Computed values

- a vacancy of O at the 180° domain wall on (100) in polar orthorhombic (Pca21) ZrO2, with the tetragonal pattern kept and the polar layers in register, charge +2, defect at (0.25, 0.75, 0.25) of the non-polar parent's cell, 3-fold O site, one defect per 51 Å² of wall: LDA on r2SCAN+rVV10 geometries (remark: not checked against measurements; the defect changes its form as the wall passes; uncorrected for its images' field, which can attract the wall) size of its energy difference between the two domains 0.005 eV
- Al in place of Hf paired with a vacancy of O at the 180° domain wall on (010) in polar orthorhombic (Pca21) Hf0.5Zr0.5O2, with the tetragonal pattern kept and the polar layers in register, cations ordered in planes that alternate along c, charge +1, defect at (0, 0, 0) and (-0.25, -0.25, 0.25) of the non-polar parent's cell, 3-fold O site, one defect per 53 Å² of wall: PBEsol on r2SCAN+rVV10 geometries (remark: not checked against measurements; uncorrected for its images' field, which can attract the wall) size of its energy difference between the two domains 0.072 eV
- polar orthorhombic Pca2₁ HfO<sub>2</sub> with La on an Hf site paired with a vacant O site at the 180° domain wall on (010), tetragonal mode flipped at the wall with zero polar-layer shift (local Pbca stacking), total defect charge +1, sites (0, 0, 0) and (-0.25, -0.25, -0.25) of the nonpolar prototype cell, 3-fold O site, areal pair density 1/(53 Å²): r2SCAN on r2SCAN+rVV10 geometries (remark: not checked against measurements; the defect changes its form as the wall passes; uncorrected for its images' field, which can attract the wall) size of its energy difference between the two domains 1.243 eV
- La on the Al site at the 180° domain boundary on the (11-20) plane in wurtzite AlN, armchair IDB, q = 0, 107 Å² of boundary per defect: PBEsol on r2SCAN+rVV10 geometries (remark: not checked against measurements) size of its energy difference between the two domains 0.000 eV
- polar orthorhombic Pca2₁ HfO<sub>2</sub> with Y on an Hf site paired with a vacant O site at the 180° domain wall on (010), tetragonal mode preserved across the wall, polar layers in registry, q = +1, defect pair at (0, 0, 0) and (0.25, -0.25, 0.25) in the nonpolar parent cell, 3-fold coordinated O site, one pair per 53 Å² of wall: HSE06 on r2SCAN+rVV10 geometries (remark: not checked against measurements; uncorrected for its images' field, which can attract the wall) size of its energy difference between the two domains 0.068 eV
- polar orthorhombic Pca2₁ Hf<sub>0.5</sub>Zr<sub>0.5</sub>O<sub>2</sub> with La on an Hf site paired with a vacant O site at the 180° domain wall on (100), tetragonal distortion pattern reversed, polar layers aligned, cation layers alternating along c, charge state +1, defect pair at (0, 0, 0) and (-0.25, -0.25, -0.25) in the nonpolar parent cell, 3-fold coordinated O site, wall area 51 Å² per pair: PBEsol on r2SCAN+rVV10 geometries (remark: not checked against measurements; the defect changes its form as the wall passes; uncorrected for its images' field, which can attract the wall) size of its energy difference between the two domains 1.414 eV
- Al in place of Hf paired with a vacancy of O at the head-to-tail 90° domain wall on (011) in polar orthorhombic (Pca21) HfO2, a twin that exchanges b and c, by the operation (a,c,b), charge +1, defect at (0, 0, 0) and (0.25, -0.25, -0.25) of the non-polar parent's cell, 3-fold O site, one defect per 74 Å² of wall: r2SCAN+rVV10 (remark: not checked against measurements; the periodic cell distorts the wall's potential step; uncorrected for its images' field, which can attract the wall) size of its energy difference between the two domains 0.000 eV
- a vacancy of O at the 180° domain wall on (100) in polar orthorhombic (Pca21) Hf0.5Zr0.5O2, with the tetragonal pattern reversed and the polar layers in register, cations ordered in planes that alternate along c, charge +1, defect at (0.25, 0.75, 0.25) of the non-polar parent's cell, 3-fold O site, one defect per 51 Å² of wall: PBEsol on r2SCAN+rVV10 geometries (remark: not checked against measurements; uncorrected for its images' field, which can attract the wall) size of its energy difference between the two domains 0.005 eV
- polar orthorhombic Pca2₁ ZrO<sub>2</sub> with Y on an Zr site paired with a vacant O site at the 180° domain wall on (100), with the tetragonal pattern reversed and the polar layers in register, charge +1, defect at (0, 0, 0) and (-0.25, -0.25, 0.25) of the non-polar parent's cell, 3-fold O site, one defect per 51 Å² of wall: LDA on r2SCAN+rVV10 geometries (remark: not checked against measurements; uncorrected for its images' field, which can attract the wall) size of its energy difference between the two domains 0.007 eV
- substitutional aluminum at the Zr site in the 180° polarization domain wall lying on (100) in Pca2_1 ZrO<sub>2</sub>, with the tetragonal pattern reversed and the polar layers in register, charge -1, defect at (0, 0, 0) of the non-polar parent's cell, one defect per 51 Å² of wall: r2SCAN on r2SCAN+rVV10 geometries (remark: not checked against measurements; uncorrected for its images' field, which can attract the wall) size of its energy difference between the two domains 0.007 eV
- a vacancy of O at the 180° domain wall on (100) in polar orthorhombic (Pca21) HfO2, with the tetragonal pattern kept and the polar layers in register, charge 0, defect at (0.25, 0.25, 0.25) of the non-polar parent's cell, 4-fold O site, one defect per 51 Å² of wall: r2SCAN on r2SCAN+rVV10 geometries (remark: not checked against measurements) size of its energy difference between the two domains 0.004 eV
- polar orthorhombic Pca2₁ HfO<sub>2</sub> with Gd on an Hf site paired with a vacant O site at the 180° domain wall on (010), tetragonal mode preserved across the wall, polar layers in registry, q = +1, defect pair at (0, 0, 0) and (0.25, -0.25, 0.25) in the nonpolar parent cell, 3-fold coordinated O site, one pair per 53 Å² of wall: LDA on r2SCAN+rVV10 geometries (remark: not checked against measurements; uncorrected for its images' field, which can attract the wall; the defect changes its form as the wall passes) size of its energy difference between the two domains 0.110 eV